formula	system	theory	remark	lg(r_net / s⁻¹) per site, competing pathways excluded, T = 150 °C	lg(r_net / s⁻¹) per site, competing pathways excluded, T = 250 °C	lg(r_net / s⁻¹) per site, competing pathways excluded, T = 350 °C
amorphous SiO2 film surface with an areal OH density of 4.1/nm²	reaction O-H* + AlMe2(OiPr) → O-AlMe2* + iPrOH (AlMe2(OiPr) = isopropoxodimethylaluminium) at a full inhibitor layer of bis(dimethylamino)dimethylsilane (bound by SiMe2(NMe2)2 + H* → SiC4H12N* + C2H7N; 2.1 per nm²), less one molecule per cell,, 1.45 nm² cell, gas at 10 Pa	transition-state theory on rev-vdW-DF2//r2SCAN+rVV10	not checked against measurements; one patch of a glass that a learned potential made; the reference layer relaxed to a lower form; the slab has a lower form; with estimated vibrations	2.8	3.4	2.9